Calculated properties

Sc3Si5 in P31m, neutral Si-on-Sc antisite, 24-atom cell, Sc-rich by LDA (remark: doubtful: it includes the strain energy of another functional's geometry) → formation enthalpy 4.74 eV
RbCdGeAs<sub>2</sub> in P-1, no. 2 by M06-2X → theoretical widest gap in the density of states around E<sub>F</sub> 3.425 eV, theoretical HOMO-LUMO energy gap ΔE<sub>HL</sub> 3.425 eV
Ga5Al3N8 in R3m, O substituting for N (site 3 of 8), 4.17% O by r²SCAN+rVV10 (remark: doubtful) → total magnetic moment per cell 0.104 Bohr magnetons, highest spin moment of any atom 0.002 Bohr magnetons
KTiS2 in R3m, (11-20) surface, 7.1 Å film by r²SCAN+D3(BJ) → theoretical band gap 0.30 eV
scandium gold silicide (ScAuSi) in P-6m2, no. 187, (11-20) face, 4.2 Å thick film by LDA (remark: doubtful: it includes the strain energy of another functional's geometry) → surface energy σ 1.80 J m⁻²
hafnium sulfide (Hf<sub>2</sub>S) in P6<sub>3</sub>/mmc, no. 194, I dopant on a S site, 1 in every 8 substituted by TM → density of states N(E) averaged over approximately E<sub>F</sub> ± 0.4 eV 0.510 states/eV per atom
cadmium tin antimonide (CdSnSb<sub>2</sub>), (110) slab, thickness t ≈ 14 Å by r²SCAN → theoretical smallest valence-to-conduction band gap at the same k-point 0.692 eV
MgScCu<sub>2</sub>Ga<sub>2</sub> intermetallic in P-3m1, no. 164, (11-20) face, 8.5 Å thick film by r²SCAN → density of states N(E) averaged over approximately E<sub>F</sub> ± 0.2 eV 0.469 states/eV per atom
hafnium zirconium titanium silicide (HfZr<sub>2</sub>TiSi<sub>8</sub>) in Amm2, no. 38 by rMS-RPBEl → density of states N(E) averaged over approximately E<sub>F</sub> ± 0.4 eV 0.265 states/eV per atom
Ca<sub>3</sub>Y<sub>3</sub>P<sub>3</sub>TeS<sub>2</sub> in Cm, no. 8 by r²SCAN → bulk modulus B<sub>0</sub> 65 GPa
Pb<sub>4</sub>Sn<sub>4</sub>Se<sub>2</sub>Te<sub>5</sub>S in C2/m, no. 12 by PET-OMAD-S (machine-learned potential) → modulus of rigidity (Hill average) 23.66 GPa, E<sub>VRH</sub> 60.98 GPa, highest zone-center phonon frequency of the computed cell 153.5 cm-1, Poisson's ratio (Hill) 0.289, longitudinal sound speed in the polycrystalline material 3.292 km s⁻¹, aggregate shear-wave velocity V<sub>S</sub> 1.794 km s⁻¹
TbTaO4 in C2/c, (010) surface, 5.5 Å film by r²SCAN (remark: doubtful: the cell isn't fully relaxed) → CBM depth below vacuum 4.49 eV
(001)-oriented perovskite CaNbO<sub>3</sub> surface, 5.5 Å thick film by BLYP (remark: doubtful: it includes the strain energy of another functional's geometry) → surface energy σ 1.07 J m⁻²
chromium silver selenide (CrAg<sub>3</sub>Se<sub>4</sub>) in P-43m, no. 215 by PBEsol → bulk modulus B<sub>0</sub> 24 GPa
lithium copper gallium selenide (LiCuGa<sub>2</sub>Se<sub>4</sub>) in I-42m, no. 121 by PBEsol → bulk modulus B<sub>0</sub> 55 GPa
BiSbSe<sub>2</sub>Te in P-1, no. 2, Br dopant on a Se site (next to 2 Bi and 1 Sb), 1 in every 12 substituted by LDA (remark: doubtful: it includes the strain energy of another functional's geometry) → substitution energy E<sub>sub</sub> -0.37 eV